{"formula": "the reaction Mo(NH3)(Cp)* → Mo(Cp)* + NH3* on Mo/N-terminated β-Mo2N(001)", "xc": "rev-vdW-DF2", "Mo-N distance in the transition state (breaking bond) [Å]": 2.63, "magnitude of the transition state's imaginary frequency (rigid slab) [cm-1]": 111, "net Bader charge on the adsorbate in the transition state [e]": -0.01, "zero-point correction to the forward barrier [eV]": -0.04}